DFT results

When trimethyl(pyrrolidino)silane adsorbed on amorphous SiO2 with 4.1 OH per nm² (molecular adsorption, coverage 0.69 nm⁻²) is calculated with r²SCAN+rVV10 (remark: one small patch, and a learned potential made the glass; the surface is metastable, as it has a lower form; at best metastable, as a reacted form is lower in r2SCAN+rVV10), the deformation energy of the surface is 0.36 eV, the adsorbate deformation energy is 0.12 eV, the E_int between the deformed adsorbate and surface is -1.64 eV and the non-local van der Waals contribution to the adsorption energy is -0.44 eV.

When SiH2(NEt2)2 adsorbed on amorphous HfO2 with 6.7 OH per nm² (coverage 0.42 per nm², intact) is calculated with r²SCAN+rVV10 (remark: one small patch, and a learned potential made the glass), the deformation energy of the surface is 0.10 eV, the adsorbate deformation energy is 0.13 eV, the E_int between the deformed adsorbate and surface is -1.57 eV and the non-local van der Waals contribution to the adsorption energy is -0.81 eV.

We ran r²SCAN+rVV10 on Me2S2 adsorbed on hydroxylated α-Al2O3(0001), with 15.3 bridging OH per nm² (molecular adsorption, coverage 0.73 nm⁻²) and found that its deformation energy of the surface is 0.03 eV, its adsorbate deformation energy is 0.01 eV, its E_int between the deformed adsorbate and surface is -0.62 eV and its non-local van der Waals contribution to the adsorption energy is -0.29 eV.